Computed values

crystal & system & functional & remark & nearest Al neighbour distance from the W solute [Å] & nearest Sc neighbour distance from the W solute [Å] & q$_{Bader}$ of the W solute [e] & tungsten solute atomic volume from Voronoi analysis [Å3] \\
\hline
W substituting for Al at the Al$_{3}$Sc(111)/N-terminated WC-type TaN(0001) coincidence interface & ground-state solute site, one solute per 0.87 nm² of interface, lattice-matched at 1:4 surface cells with a 0° twist, TaN strained by -1.6% and -1.6% & r2SCAN & an idealized interface, with no sites tried inside the TaN; a lower, rearranged form isn't counted & 2.77 & 2.82 & -2.15 & 16.1 \\